Calculated properties

compound & case & functional & remark & electric quadrupole coupling constant C_Q of the O-17 nucleus [MHz] \\
\hline
underdense amorphous InGaZnO$_4$ of density 5.53 g/cm³ & O atom (bonded to 1 In, 1 Ga and 2 Zn at 1.84 to 2.23 Å), quenched sample no. 2, free of defects & r²SCAN with semicore states & such values missed their lab check; a learned potential made the glass & 1.94 \\